compound  symmetry  case  theory  remark  result
α-cristobalite SiO2(101) with a single-silanol density of 4.9 nm⁻²  -  band of the torsion of OH bonded to Si (one mode per cell) at the reacting site before the step O-Hf(C5H5)2Cl* + H2O → O-Hf(C5H5)2(OH)* + HCl (earlier: HfCp2Cl2 binds at O-H and loses Cl as HCl), 1.6 nm² cell  r2SCAN+rVV10  not checked against measurements; less sure, as it couples to atoms that were held  infrared intensity I_⊥ (per cell, field perpendicular to the surface plane) 0.7 km/mol
niobium carbide  Fm-3m  antimony substituting for niobium (Sb(Nb))  PBEsol on r2SCAN geometries  not checked against measurements; the ideal crystal is unstable in this method  defect formation energy of dissolved Sb, chemical potentials fixed by bulk Sb and bulk Nb 5.89 eV
bare (110)-oriented Mo  -  band of the antisymmetric C-H stretch of CH3 bonded to Al (2 modes per cell) at the reacting site after the step AlHMe2 → AlMe2* + H*, 1.1 nm² cell  r2SCAN+rVV10  such values missed their lab check in r2SCAN+rVV10; the product may have lower forms  ω_harm (lowest mode of the band) 3080 cm⁻¹; position of the band's highest-lying mode in the harmonic approximation 3094 cm⁻¹
P diffusion along the Σ5 (210)[001] symmetric tilt grain boundary in fcc Ir  -  -  RPBE  the same calculation in r2SCAN missed its lab check  ΔE_sub of P relative to the most stable P state there 0.00 eV; relative stability of the P_Ir–V_Ir pair (energy above the most stable P state there) 0.77 eV; energy of interstitial or interstitialcy P above the most favourable P configuration there 0.10 eV
adsorbate-free Cu (111) facet  -  O atom (bonded to C and Hf; one of 2 alike) of intact adsorbed Hf(OtBu)4, coverage 0.67 per nm²  r2SCAN+rVV10  -  bonded O–C distance 1.42 Å; bonded O–Hf distance 1.91 Å; height along the surface normal, measured from the adsorbate-free slab's topmost heavy atom 3.7 Å
Ga dangling bond (backed by three N) with Si in place of the Ga near the interface of SiO2 on GaN(1-100)  -  0.6 Å into the GaN from interface 1  hybrid DFT (HSE06)  one site in one model; a hybrid's energy for a metal is a doubtful reference; not checked against measurements  passivation reaction energy (negative if exothermic) exchanging atoms with Si and α-Ga (Fermi level at mid-gap of GaN) -0.03 eV
Pd2Al3  P-3m1  D513 structure, in shear on (10-11) along [-12-10], other stresses relaxed  DFT (r2SCAN)  the indices depend on the axes' setting, which may be turned 180° about c from the usual one  ΔV/V_0 at shear strain γ = 21% 1.8 %
rutile germanium dioxide  P4_2/mnm  copper substituting for germanium (Cu(Ge)), charge -2, spin 1/2, about C2h symmetry, nucleus: Cu with 6 O at 1.95 to 2.05 Å, part of the defect and with the most spin  hybrid DFT (HSE06)  not checked against measurements; the sign means little, as η is near 1  nuclear quadrupole coupling constant e²qQ/h of ⁶³Cu -141 MHz; quadrupolar asymmetry parameter η_Q 0.94